Calculated properties

crystal  symmetry  system  expt.  method  remark  result
rhombohedral Rh-Pt compound Rh₂Pt  R32  -  -  MACE-MPA-0 (machine-learned potential)  -  Hill shear modulus 83.64 GPa; Young's modulus (Voigt–Reuss–Hill average) 224.0 GPa; elastic constant C11 408.7 GPa; elastic constant C12 194.0 GPa; elastic constant C13 144.8 GPa; elastic constant C33 328.6 GPa
4H-germanium carbide  P6₃mc  initialized in form 2 of P63mc  -  DFT (PBEsol)  -  Hill shear modulus 152.6 GPa; Young's modulus (Voigt–Reuss–Hill average) 359.4 GPa; ΔE relative to P3m1 -0.73 meV/atom; Poisson's ratio (Voigt–Reuss–Hill average) 0.178; HV (empirical estimate) 23.04 GPa
rhombohedral ordered In₀.₅Al₀.₅Sb  R3m  lattice fixed to that of GaAlSb₂  -  PET-OMAD-S (machine-learned potential)  -  Hill shear modulus 21.89 GPa; Young's modulus (Voigt–Reuss–Hill average) 59.31 GPa; elastic constant C11 102.5 GPa; elastic constant C12 52.35 GPa; elastic constant C13 47.90 GPa; elastic constant C33 112.3 GPa
trigonal indium gallium aluminum phosphide InGaAlP₃  P3m1  lattice fixed to that of InGaAlAs₃  -  DFT (PBEsol)  -  Hill shear modulus 38.40 GPa; Young's modulus (Voigt–Reuss–Hill average) 89.69 GPa; elastic constant C11 99.66 GPa; elastic constant C12 19.61 GPa; elastic constant C13 13.80 GPa
orthorhombic lutetium platinum cobalt carbide Lu₂PtCoC₂  Pmmm  -  -  MACE-MPA-0 (machine-learned potential)  -  Hill shear modulus 69.50 GPa; Young's modulus (Voigt–Reuss–Hill average) 180.3 GPa
NiSbSe4  P2/m  -  -  PET-OMat-S (machine-learned potential)  doubtful: it relaxed to a cell whose proportions differ from the given one's by over 8%  Hill shear modulus 10.89 GPa; Young's modulus (Voigt–Reuss–Hill average) 28.46 GPa
tetragonal tantalum monophosphide (TaP)  I4₁md  -  -  DFT (PBEsol)  -  Hill shear modulus 123.3 GPa; Young's modulus (Voigt–Reuss–Hill average) 311.7 GPa; relative energy E_rel vs. the WC-type polymorph -4.30 meV/atom; Poisson's ratio (Voigt–Reuss–Hill average) 0.264; longitudinal acoustic velocity (polycrystalline average) 5.813 km s⁻¹; S-wave velocity of the polycrystalline material 3.293 km s⁻¹
TiMo  Cmmm  -  -  EAM (force field)  doubtful: it relaxed to a cell whose proportions differ from the given one's by over 8%  Hill shear modulus 74.22 GPa; Young's modulus (Voigt–Reuss–Hill average) 193.9 GPa
Pb2ScTaO6  P4/mmm  -  -  DFT-LDA  -  Hill shear modulus 90.93 GPa; Young's modulus (Voigt–Reuss–Hill average) 235.2 GPa; elastic constant C11 375.2 GPa; elastic constant C12 104.7 GPa; elastic constant C13 102.7 GPa
V3Al  Pm-3n  -  -  PET-OMAD-S (machine-learned potential)  doubtful: the cell is unstable against strain in DFT  Hill shear modulus 27.40 GPa; Young's modulus (Voigt–Reuss–Hill average) 77.46 GPa; elastic constant C11 177.6 GPa; elastic constant C12 135.2 GPa; elastic constant C44 32.56 GPa; Poisson's ratio (Voigt–Reuss–Hill average) 0.413
rhombohedral calcium silver scandium nitride CaAgScN₂  R3m  -  -  PET-MAD-S 1.6 (machine-learned potential)  -  Hill shear modulus 36.01 GPa; Young's modulus (Voigt–Reuss–Hill average) 94.84 GPa; elastic constant C11 173.0 GPa; elastic constant C12 69.51 GPa; elastic constant C13 59.18 GPa; elastic constant C33 94.68 GPa
rhombohedral yttrium scandium bismuth oxide YScBi₂O₆  R3  -  -  MACE-MPA-0 (machine-learned potential)  -  Hill shear modulus 44.23 GPa; Young's modulus (Voigt–Reuss–Hill average) 118.9 GPa; elastic constant C11 212.1 GPa; elastic constant C12 127.4 GPa; elastic constant C13 92.78 GPa; elastic constant C33 140.2 GPa
hexagonal boron antimonide (BSb)  P6₃mc  -  -  AM05  -  Hill shear modulus 86.68 GPa; Young's modulus (Voigt–Reuss–Hill average) 201.0 GPa; elastic constant C11 226.1 GPa; elastic constant C12 44.21 GPa; elastic constant C13 22.25 GPa
Ti2HfCN2  I4/mmm  -  -  PET-MAD-S 1.6 (machine-learned potential)  -  Hill shear modulus 161.3 GPa; Young's modulus (Voigt–Reuss–Hill average) 400.4 GPa; elastic constant C11 452.1 GPa; elastic constant C12 201.2 GPa; elastic constant C13 107.8 GPa; elastic constant C33 585.2 GPa
rhombohedral beryllium lead arsenide BePbAs₂  R3m  -  -  DFT-LDA  doubtful  Hill shear modulus 31.42 GPa; Young's modulus (Voigt–Reuss–Hill average) 80.77 GPa; elastic constant C11 104.9 GPa; elastic constant C12 38.08 GPa; elastic constant C13 36.56 GPa; elastic constant C33 135.9 GPa
trigonal yttrium scandium aluminum nitride YScAlN₃  P3m1  -  -  MACE-MPA-0 (machine-learned potential)  -  Hill shear modulus 107.6 GPa; Young's modulus (Voigt–Reuss–Hill average) 269.5 GPa; elastic constant C11 333.6 GPa; elastic constant C12 127.0 GPa; elastic constant C13 81.45 GPa; elastic constant C33 382.5 GPa
orthorhombic ordered Hf₀.₂₅Zr₀.₇₅O₂  C222  -  -  MACE-MPA-0 (machine-learned potential)  -  Hill shear modulus 34.99 GPa; Young's modulus (Voigt–Reuss–Hill average) 97.69 GPa; Poisson's ratio (Voigt–Reuss–Hill average) 0.396; longitudinal acoustic velocity (polycrystalline average) 6.120 km s⁻¹; S-wave velocity of the polycrystalline material 2.541 km s⁻¹; Debye temperature (elastic) 348.5 K
rhombohedral ordered MgS₀.₅Te₀.₅  R3m  -  -  PET-OMat-S (machine-learned potential)  -  Hill shear modulus 13.56 GPa; Young's modulus (Voigt–Reuss–Hill average) 36.75 GPa; elastic constant C11 65.79 GPa; elastic constant C12 32.89 GPa; elastic constant C13 27.49 GPa; elastic constant C33 71.84 GPa
monoclinic ordered Si₁.₅Ge₀.₅C  Cm  -  -  PET-MAD-S 1.6 (machine-learned potential)  -  Hill shear modulus 93.19 GPa; Young's modulus (Voigt–Reuss–Hill average) 232.7 GPa; Poisson's ratio (Voigt–Reuss–Hill average) 0.249; HV (empirical estimate) 14.07 GPa; longitudinal acoustic velocity (polycrystalline average) 8.562 km s⁻¹; S-wave velocity of the polycrystalline material 4.953 km s⁻¹
tetragonal Fe-Pt-Co compound Fe₂Pt₃Co₃  P4̄m2  -  -  PET-OMat-S (machine-learned potential)  -  Hill shear modulus 86.44 GPa; Young's modulus (Voigt–Reuss–Hill average) 140.3 GPa; elastic constant C11 86.55 GPa; elastic constant C12 -6.13 GPa; elastic constant C13 4.60 GPa; elastic constant C33 138.0 GPa
cubic cadmium monoxide (CdO)  F4̄3m  -  -  DFT (r2SCAN)  -  Hill shear modulus 15.65 GPa; Young's modulus (Voigt–Reuss–Hill average) 44.74 GPa; elastic constant C11 113.8 GPa; elastic constant C12 101.7 GPa; elastic constant C44 29.01 GPa; Poisson's ratio (Voigt–Reuss–Hill average) 0.429
orthorhombic C2 Ge1 Pb3  Imm2  -  -  MACE-MPA-0 (machine-learned potential)  -  Hill shear modulus 25.60 GPa; Young's modulus (Voigt–Reuss–Hill average) 67.22 GPa; Poisson's ratio (Voigt–Reuss–Hill average) 0.313; longitudinal acoustic velocity (polycrystalline average) 3.250 km s⁻¹; S-wave velocity of the polycrystalline material 1.695 km s⁻¹; Debye temperature (elastic) 200.6 K
Ge  P43212  -  Ge (Fd-3m): Young's modulus 130 GPa, Poisson's ratio 0.28, longitudinal speed of sound 5.41 km/s; Ge (diamond, Fd-3m): shear modulus 56.6 GPa (isotropic polycrystal average), Knoop hardness 800 kgf/mm² (298 K)  PET-OMAD-S (machine-learned potential)  -  Hill shear modulus 35.14 GPa; Young's modulus (Voigt–Reuss–Hill average) 86.83 GPa; energy difference ΔE relative to the diamond-type (A4) structure 113.5 meV/atom; Poisson's ratio (Voigt–Reuss–Hill average) 0.236; HV (empirical estimate) 5.306 GPa; longitudinal acoustic velocity (polycrystalline average) 4.129 km s⁻¹
tetragonal Au1 Cs2 I6 Sb1  P4/mmm  -  -  PET-MAD-S 1.6 (machine-learned potential)  -  Hill shear modulus 9.64 GPa; Young's modulus (Voigt–Reuss–Hill average) 24.98 GPa; elastic constant C11 50.18 GPa; elastic constant C12 12.79 GPa; elastic constant C13 12.38 GPa; elastic constant C33 22.19 GPa